compound; space group; functional; result
CsS2Yb; R-3m; r2SCAN+rVV10; "bare conduction-electron plasma energy E_p 0.56 eV; lowest plasmon energy ħω_pl 13.60 eV; α_s (opaque sample) 84 %; light transmittance τ_v of a 10 nm layer 90 %; ⟨ε_2^inter⟩ (800–2500 nm) 2.5"
ScPd8Te2; Immm; r2SCAN; "5p-projected electron count per Te site in the occupied bands 4.0; DOS-weighted average of E − E_F over occupied Te 5p states -4.96 eV"
CrSi3V12; Pmmm; r2SCAN; "principal component of the electric field gradient at the chromium site -1.01 ×10²¹ V/m²; EFG asymmetry parameter η at the Cr site 0.05; Cr NQCC (absolute value) 3.65 MHz; highest NQR transition frequency for Cr 1.82 MHz"
AgNSc3; I4/mcm; r2SCAN; density 4.97 g/cc
Ga4La3Zn4; Immm; r2SCAN; bulk modulus K 72 GPa
HfRhRuZr; F-43m; r2SCAN; cell volume per atom 17 A^3/atom
F6HfRa; R-3m; r2SCAN; "principal component of the electric field gradient at the fluorine site -2.87 ×10²¹ V/m²; EFG asymmetry parameter η at the F site 0.95"
Br5Na2Sn; Cmcm; r2SCAN+rVV10; "⟨q_Bader⟩(Na) 0.88 e; ⟨q_Bader⟩(Sn) 1.45 e; ⟨q_Bader⟩(Br) -0.64 e"